Relaxed structures from a DFT study of CH3CHOH adsorbed on Ru(0001) precovered with 2.0 CH2CHCHCH2 per nm²

They can include metastable forms and reference structures, such as a clean host or a free molecule. Learned potentials proposed many of the starting structures, and made any amorphous part.

A slab (C10H17ORu64), relaxed in rev-vdW-DF2 with the first 32 atoms held:
92
Lattice="10.8425 0 0 -5.4212 9.3898 0 0 0 22.5" pbc="T T F"
Ru 0 1.565 6
Ru 2.711 1.565 6
Ru 5.421 1.565 6
Ru 8.132 1.565 6
Ru -1.355 3.912 6
Ru 1.355 3.912 6
Ru 4.066 3.912 6
Ru 6.777 3.912 6
Ru -2.711 6.26 6
Ru 0 6.26 6
Ru 2.711 6.26 6
Ru 5.421 6.26 6
Ru -4.066 8.607 6
Ru -1.355 8.607 6
Ru 1.355 8.607 6
Ru 4.066 8.607 6
Ru 1.355 0.783 8.138
Ru 4.066 0.783 8.138
Ru 6.777 0.783 8.138
Ru 9.487 0.783 8.138
Ru 0 3.13 8.138
Ru 2.711 3.13 8.138
Ru 5.421 3.13 8.138
Ru 8.132 3.13 8.138
Ru -1.355 5.477 8.138
Ru 1.355 5.477 8.138
Ru 4.066 5.477 8.138
Ru 6.777 5.477 8.138
Ru -2.711 7.825 8.138
Ru 0 7.825 8.138
Ru 2.711 7.825 8.138
Ru 5.421 7.825 8.138
Ru 2.718 6.254 10.24
Ru 0.006 1.558 10.257
Ru 2.7 1.566 10.274
Ru 5.439 1.568 10.266
Ru 8.136 1.561 10.264
Ru -1.361 3.916 10.267
Ru 1.352 3.911 10.273
Ru 4.071 3.908 10.281
Ru 6.787 3.91 10.262
Ru 5.43 6.25 10.269
Ru -2.704 6.26 10.256
Ru -0.003 6.254 10.276
Ru -4.064 8.598 10.276
Ru -1.346 8.613 10.272
Ru 1.372 8.604 10.251
Ru 4.068 8.611 10.291
Ru 1.383 0.745 12.345
Ru 4.062 0.786 12.297
Ru 9.476 0.814 12.333
Ru 8.119 3.135 12.335
Ru 5.437 3.15 12.31
Ru -1.364 5.51 12.313
Ru 1.345 5.491 12.335
Ru 4.054 5.46 12.312
Ru -0.044 7.822 12.346
Ru 5.446 7.809 12.339
Ru -2.666 7.855 12.301
Ru 6.734 0.799 12.407
Ru 2.737 3.122 12.382
Ru -0.024 3.168 12.387
Ru 6.779 5.521 12.404
Ru 2.724 7.828 12.386
C -1.155 2.312 14.172
C 2.561 6.484 14.17
H 1.324 1.165 14.327
C 1.365 2.3 14.282
C 1.26 8.64 14.305
H 9.677 1.195 14.366
H 1.607 5.905 14.359
H 0.308 8.026 14.358
C 2.66 2.881 14.545
C 0.108 2.97 14.498
C 6.401 6.002 14.456
O 5.789 7.367 14.531
C 2.489 7.902 14.494
C 6.533 0.656 14.574
H 8.788 2.772 14.621
H 3.421 5.949 14.607
H -4.307 8.002 14.627
H 5.58 5.35 14.799
H 5.55 0.985 14.92
H 3.434 2.188 14.892
H 7.363 1.147 15.095
H 2.669 3.837 15.08
H 0.096 3.898 15.078
H -2.451 6.569 15.133
H 3.308 8.358 15.058
C -3.293 5.926 15.442
H 7.928 4.894 15.482
H 7.225 6.218 16.459

A slab (C10H17ORu64), relaxed in rev-vdW-DF2 with the first 32 atoms held:
92
Lattice="10.8425 0 0 -5.4212 9.3898 0 0 0 22.5" pbc="T T F"
Ru 0 1.565 6
Ru 2.711 1.565 6
Ru 5.421 1.565 6
Ru 8.132 1.565 6
Ru -1.355 3.912 6
Ru 1.355 3.912 6
Ru 4.066 3.912 6
Ru 6.777 3.912 6
Ru -2.711 6.26 6
Ru 0 6.26 6
Ru 2.711 6.26 6
Ru 5.421 6.26 6
Ru -4.066 8.607 6
Ru -1.355 8.607 6
Ru 1.355 8.607 6
Ru 4.066 8.607 6
Ru 1.355 0.783 8.138
Ru 4.066 0.783 8.138
Ru 6.777 0.783 8.138
Ru 9.487 0.783 8.138
Ru 0 3.13 8.138
Ru 2.711 3.13 8.138
Ru 5.421 3.13 8.138
Ru 8.132 3.13 8.138
Ru -1.355 5.477 8.138
Ru 1.355 5.477 8.138
Ru 4.066 5.477 8.138
Ru 6.777 5.477 8.138
Ru -2.711 7.825 8.138
Ru 0 7.825 8.138
Ru 2.711 7.825 8.138
Ru 5.421 7.825 8.138
Ru 0.013 1.572 10.282
Ru 2.714 1.556 10.267
Ru 5.418 1.567 10.26
Ru 8.155 1.563 10.253
Ru -1.35 3.916 10.274
Ru 1.343 3.909 10.258
Ru 4.081 3.916 10.271
Ru 6.788 3.904 10.255
Ru -2.701 6.247 10.267
Ru 5.429 6.245 10.27
Ru 0.003 6.253 10.27
Ru 2.716 6.26 10.273
Ru -4.064 8.603 10.274
Ru -1.342 8.604 10.27
Ru 1.363 8.6 10.261
Ru 4.074 8.611 10.275
Ru 4.073 0.744 12.308
Ru 6.751 0.774 12.35
Ru 9.494 0.8 12.327
Ru -0.028 3.143 12.347
Ru 5.467 3.131 12.34
Ru 8.125 3.164 12.348
Ru -1.349 5.474 12.325
Ru 4.041 5.459 12.332
Ru -2.648 7.837 12.299
Ru -0.028 7.799 12.314
Ru 5.429 7.79 12.338
Ru 1.369 0.755 12.394
Ru 2.741 3.118 12.364
Ru 1.362 5.497 12.353
Ru 6.786 5.524 12.397
Ru 2.704 7.826 12.372
C 6.837 2.366 14.172
C 2.618 4.663 14.167
C 8.035 0.137 14.306
C 1.398 2.455 14.295
H 9.011 0.703 14.353
H 7.809 2.902 14.398
H 0.424 3.03 14.355
H 1.644 5.203 14.383
C 6.855 0.933 14.48
C 2.589 3.234 14.487
C 6.502 6.054 14.453
O 5.814 7.379 14.504
C 2.679 8.099 14.529
C 1.315 1.032 14.56
H 3.437 5.23 14.646
H -4.335 8.066 14.62
H 6.016 2.933 14.653
H 5.735 5.368 14.853
H 6.006 0.494 15.014
H 0.372 0.698 15.008
H -2.389 6.815 15.045
H 1.776 7.656 14.969
H 3.613 7.721 14.953
H 2.201 0.609 15.055
H 3.414 2.794 15.057
H -2.663 5.111 15.428
C -3.153 6.096 15.393
H -3.464 6.369 16.419

A slab (C10H17ORu64), relaxed in rev-vdW-DF2 with the first 32 atoms held:
92
Lattice="10.8425 0 0 -5.4212 9.3898 0 0 0 22.5" pbc="T T F"
Ru 0 1.565 6
Ru 2.711 1.565 6
Ru 5.421 1.565 6
Ru 8.132 1.565 6
Ru -1.355 3.912 6
Ru 1.355 3.912 6
Ru 4.066 3.912 6
Ru 6.777 3.912 6
Ru -2.711 6.26 6
Ru 0 6.26 6
Ru 2.711 6.26 6
Ru 5.421 6.26 6
Ru -4.066 8.607 6
Ru -1.355 8.607 6
Ru 1.355 8.607 6
Ru 4.066 8.607 6
Ru 1.355 0.783 8.138
Ru 4.066 0.783 8.138
Ru 6.777 0.783 8.138
Ru 9.487 0.783 8.138
Ru 0 3.13 8.138
Ru 2.711 3.13 8.138
Ru 5.421 3.13 8.138
Ru 8.132 3.13 8.138
Ru -1.355 5.477 8.138
Ru 1.355 5.477 8.138
Ru 4.066 5.477 8.138
Ru 6.777 5.477 8.138
Ru -2.711 7.825 8.138
Ru 0 7.825 8.138
Ru 2.711 7.825 8.138
Ru 5.421 7.825 8.138
Ru 0.017 1.56 10.252
Ru 2.728 1.575 10.278
Ru 5.429 1.559 10.263
Ru 8.129 1.566 10.262
Ru -1.341 3.903 10.265
Ru 1.361 3.911 10.262
Ru 4.048 3.908 10.259
Ru 6.791 3.917 10.274
Ru 0.016 6.244 10.273
Ru 2.708 6.245 10.278
Ru -2.707 6.26 10.271
Ru 5.428 6.262 10.275
Ru -4.061 8.604 10.258
Ru -1.362 8.617 10.286
Ru 1.366 8.611 10.26
Ru 4.07 8.606 10.288
Ru 1.376 0.78 12.318
Ru 6.79 0.771 12.303
Ru 2.677 3.146 12.335
Ru 8.18 3.143 12.345
Ru -0.006 3.171 12.346
Ru -1.378 5.486 12.315
Ru 4.091 5.473 12.338
Ru 6.814 5.485 12.348
Ru -2.707 7.788 12.314
Ru -0.011 7.825 12.315
Ru 2.706 7.797 12.331
Ru 4.066 0.774 12.381
Ru 9.466 0.791 12.372
Ru 5.459 3.13 12.374
Ru 1.367 5.525 12.418
Ru 5.443 7.82 12.387
C -1.25 2.318 14.182
C 5.358 4.562 14.156
C -0.018 0.114 14.297
H 0.946 0.707 14.331
C 4.115 2.364 14.341
C 1.504 6.581 14.286
H 2.328 7.371 14.331
H -0.282 2.869 14.392
H 3.145 2.929 14.401
H 4.407 5.133 14.368
C 9.631 0.889 14.496
C 5.317 3.141 14.495
O 0.312 7.435 14.505
C 5.516 8.084 14.544
C 4.053 0.942 14.555
H 6.216 5.12 14.583
H -0.463 6.829 14.59
H 8.767 2.879 14.66
H -4.362 7.739 14.932
H 3.121 0.543 14.97
H 4.95 0.467 14.971
H 6.155 2.695 15.041
H 4.657 7.616 15.045
H 8.803 0.442 15.057
H 2.66 5.178 15.475
C 1.697 5.705 15.517
H 0.905 4.942 15.574
H 1.669 6.316 16.438

A slab (C10H17ORu64), relaxed in rev-vdW-DF2 with the first 32 atoms held:
92
Lattice="10.8425 0 0 -5.4212 9.3898 0 0 0 22.5" pbc="T T F"
Ru 0 1.565 6
Ru 2.711 1.565 6
Ru 5.421 1.565 6
Ru 8.132 1.565 6
Ru -1.355 3.912 6
Ru 1.355 3.912 6
Ru 4.066 3.912 6
Ru 6.777 3.912 6
Ru -2.711 6.26 6
Ru 0 6.26 6
Ru 2.711 6.26 6
Ru 5.421 6.26 6
Ru -4.066 8.607 6
Ru -1.355 8.607 6
Ru 1.355 8.607 6
Ru 4.066 8.607 6
Ru 1.355 0.783 8.138
Ru 4.066 0.783 8.138
Ru 6.777 0.783 8.138
Ru 9.487 0.783 8.138
Ru 0 3.13 8.138
Ru 2.711 3.13 8.138
Ru 5.421 3.13 8.138
Ru 8.132 3.13 8.138
Ru -1.355 5.477 8.138
Ru 1.355 5.477 8.138
Ru 4.066 5.477 8.138
Ru 6.777 5.477 8.138
Ru -2.711 7.825 8.138
Ru 0 7.825 8.138
Ru 2.711 7.825 8.138
Ru 5.421 7.825 8.138
Ru 5.426 1.559 10.248
Ru -2.698 6.26 10.242
Ru 0.006 1.555 10.254
Ru 2.702 1.566 10.281
Ru 8.132 1.558 10.272
Ru -1.356 3.914 10.272
Ru 1.358 3.913 10.262
Ru 4.063 3.902 10.28
Ru 6.787 3.91 10.268
Ru 0.006 6.248 10.271
Ru 2.711 6.246 10.281
Ru 5.443 6.256 10.264
Ru -4.063 8.595 10.279
Ru -1.355 8.614 10.256
Ru 1.366 8.61 10.258
Ru 4.074 8.614 10.286
Ru 1.389 0.744 12.339
Ru 4.057 0.772 12.301
Ru 9.477 0.806 12.339
Ru 5.444 3.095 12.298
Ru 8.122 3.139 12.344
Ru -1.41 5.495 12.311
Ru 4.113 5.465 12.329
Ru -2.712 7.822 12.305
Ru 2.717 7.792 12.329
Ru 5.436 7.833 12.334
Ru 6.772 0.774 12.376
Ru 2.737 3.128 12.384
Ru -0.02 3.162 12.382
Ru 1.374 5.549 12.367
Ru 6.757 5.489 12.419
Ru -0.03 7.831 12.369
C -1.171 2.31 14.169
H 4.508 5.523 14.226
C 5.641 5.774 14.223
C 1.652 6.785 14.246
H 1.312 1.176 14.339
C 1.351 2.308 14.294
H 9.67 1.19 14.359
H 2.549 7.452 14.415
C 6.65 0.468 14.512
C 2.644 2.897 14.549
C 0.089 2.973 14.497
O 5.576 7.226 14.535
C 0.367 7.441 14.517
C 0.178 8.848 14.546
H 8.77 2.759 14.625
H -4.332 7.517 14.653
H 1.856 5.868 14.823
H -0.826 9.179 14.843
H 7.626 0.134 14.891
H 3.424 2.213 14.902
H -0.442 6.818 14.911
H 6.352 1.42 14.973
H 0.071 3.906 15.069
H 2.653 3.862 15.068
H 6.009 3.93 15.284
C 6.155 5.01 15.439
H 7.233 5.184 15.582
H 5.617 5.32 16.353
